DFT results

We ran PBEsol+D3(BJ) on a neutral F monovacancy in F1 H3 K4 [I4/mmm] (32-atom supercell, referenced to the pure elements) (remark: doubtful: it includes the strain energy of another functional's geometry) and found that its formation energy is 6.12 eV.
We ran hybrid DFT (HSE06) on a neutral Rh monovacancy (site 3 of 5) in Al1 Cu1 Rh14 [P4/mmm] (32-atom supercell, referenced to the pure elements) (remark: doubtful: it includes the strain energy of another functional's geometry) and found that its formation energy is 2.23 eV.
We ran hybrid DFT (HSE06) on neutral antisite Co on the Al sublattice (next to 4 Al, 2 Co and 6 Nb) in Al1 Co1 Nb1 [Amm2] (36-atom supercell, referenced to the pure elements) (remark: doubtful: it includes the strain energy of another functional's geometry) and found that its formation energy is 1.71 eV.
When a neutral Ca-on-Ir antisite in CaMg4Ir [Pmma] (24-atom cell, from the pure elements) is calculated with DFT (PBEsol), the formation energy is 2.88 eV.
When neutral interstitial Rb in elpasolite Rb2NaInF6 (30-atom supercell, referenced to the pure elements) is calculated with hybrid DFT (HSE06) (remark: doubtful: it includes the strain energy of another functional's geometry), the formation energy is 4.41 eV.
We ran PET-OMat-S (machine-learned potential) on a neutral Mg monovacancy in B1 Mg2 Pt6 [Fm-3m] (36-atom supercell, referenced to the pure elements) and found that its formation energy is 3.35 eV.
We ran AM05 on neutral interstitial Y in Sb6 Y5 Zr1 [C2/m] (36-atom supercell, referenced to the pure elements) (remark: doubtful: it includes the strain energy of another functional's geometry) and found that its formation energy is 2.33 eV.
We ran DFT (PBEsol) on neutral antisite Bi on the Cu sublattice (4-fold site) in Bi1 Cu7 O12 [Im-3] (40-atom supercell, referenced to the pure elements) and found that its formation energy is -0.85 eV.
When a neutral Sn vacancy (next to 6 S) in a sheet of Sn4TeS7 (36-atom cell, from the pure elements) is calculated with hybrid DFT (HSE06) (remark: doubtful: it includes the strain energy of another functional's geometry), the formation energy is 3.94 eV.
We ran DFT-LDA on a neutral Si monovacancy (site 1 of 7) in Ge1 Si7 [C2/m] (48-atom supercell, Ge-rich conditions) (remark: doubtful: it includes the strain energy of another functional's geometry) and found that its formation energy is 3.54 eV.
When a neutral Li monovacancy in Br4 Fe1 Li2 [Cmmm] (28-atom supercell, referenced to the pure elements) is calculated with r²SCAN+rVV10, the formation energy is 2.59 eV.
When neutral interstitial vanadium in Mo2 Se6 V1 [Cm] (27-atom supercell, referenced to the pure elements) is calculated with BEEF-vdW (remark: doubtful: it includes the strain energy of another functional's geometry), the formation energy is -0.09 eV.
When neutral interstitial As in As2 Fe1 Zr1 [P4/nmm] (32-atom supercell, referenced to the pure elements) is calculated with DFT-LDA (remark: doubtful: it includes the strain energy of another functional's geometry), the formation energy is 3.48 eV.
We ran DFT (r2SCAN) on a neutral Si vacancy (next to 4 Mo, 1 Nb and 5 Si) in NbWMo2Si8 [P4/mmm] (48-atom cell, from the pure elements) and found that its formation energy is 2.90 eV.
When a neutral Ga monovacancy (next to 1 N) in B1 Ga3 N1 P3 [Amm2] (32-atom supercell, referenced to the pure elements) is calculated with hybrid DFT (HSE06) (remark: doubtful: it includes the strain energy of another functional's geometry), the formation energy is 4.04 eV.
When neutral antisite Nb on the In sublattice in C2 In1 Nb4 Si1 [P-6m2] (32-atom supercell, referenced to the pure elements) is calculated with hybrid DFT (HSE06) (remark: doubtful: it includes the strain energy of another functional's geometry), the formation energy is 0.76 eV.
We ran r²SCAN+D4 on neutral interstitial As in As6 Ga3 In4 P1 [P1] (28-atom supercell, referenced to the pure elements) (remark: doubtful: it includes the strain energy of another functional's geometry) and found that its formation energy is 2.78 eV.
When a neutral Cu monovacancy in Ba1 Cu2 Pt3 [P6/mmm] (36-atom supercell, referenced to the pure elements) is calculated with r²SCAN+SOC (remark: doubtful: it includes the strain energy of another functional's geometry), the formation energy is 0.93 eV.
When a neutral Li monovacancy (site 3 of 3) in Cl4 Cu1 Li3 [R3m] (32-atom supercell, referenced to the pure elements) is calculated with WC (remark: doubtful: it includes the strain energy of another functional's geometry), the formation energy is 3.34 eV.
When a neutral interstitial C atom in pentatitanium trisilicide [I4/mcm] (32-atom supercell, Si-rich conditions) is calculated with DFT-LDA (remark: doubtful: it includes the strain energy of another functional's geometry), the formation energy is -0.03 eV.
When neutral antisite Mg on the Ba sublattice (13-fold site) in Ba4 In1 Mg1 [P4/mmm] (24-atom supercell, referenced to the pure elements) is calculated with hybrid DFT (HSE06) (remark: doubtful: it includes the strain energy of another functional's geometry), the formation energy is 0.83 eV.
We ran DFT-LDA on neutral antisite P on the Sb sublattice in antimony phosphide [P-1] (36-atom supercell, P-rich conditions) (remark: doubtful: it includes the strain energy of another functional's geometry) and found that its formation energy is 0.46 eV.
When a neutral In monovacancy (site 2 of 7) in Ga1 In7 S4 Se4 [P1] (32-atom supercell, referenced to the pure elements) is calculated with rVV10 (remark: doubtful), the formation energy is 2.23 eV.
When neutral interstitial Au in Ag4 Au1 In7 [Amm2] (24-atom supercell, referenced to the pure elements) is calculated with DFT (r2SCAN), the formation energy is -0.34 eV.